Calculated properties

LiAgAl2Te4 (I-4) / GGA-PBEsol / harmonic average of the effective mass of holes over crystal directions 0.375 m₀ / isotropic shear modulus μ (Hill approximation) 14.90 GPa / aggregate Young's modulus Y (VRH) 39.59 GPa / elastic tensor component C11 52.07 GPa / elastic tensor component C12 30.33 GPa
orthorhombic Au2 In1 Sb1 (Pmmm) / SevenNet-l3i5 (machine-learned potential) / elastic tensor component C44 5.11 GPa / Poisson's ratio ν_H in the Hill approximation 0.434 / longitudinal sound velocity v_l (polycrystalline) 2.830 km/s / polycrystalline transverse sound velocity 0.966 km/s / Debye temperature from elastic wave velocities 113.3 K
rhombohedral Cd2 Mg2 Se1 Te3 (R3m) / HSE / calculated direct band gap 1.643 eV
monoclinic Cu3 Hf2 In6 La1 (C2/m) / GGA-PBEsol / N(E) within ~0.4 eV of E_F 0.478 states/eV per atom / isotropic shear modulus μ (Hill approximation) 44.61 GPa / aggregate Young's modulus Y (VRH) 114.5 GPa / Poisson's ratio ν_H in the Hill approximation 0.283 / longitudinal sound velocity v_l (polycrystalline) 3.956 km/s / polycrystalline transverse sound velocity 2.176 km/s